Computed values

Crystal & Space group & Theory & Result \\
\hline
(001)-oriented tetragonal CaCu$_{2}$SiSe$_{4}$ surface & I$\bar{4}$2m & r2SCAN & surface formation energy 0.26 J/m² \\
Mg2ZnO3 & P-3m1 & r²SCAN+rVV10 & cell volume per atom 9.4 Å³ per atom \\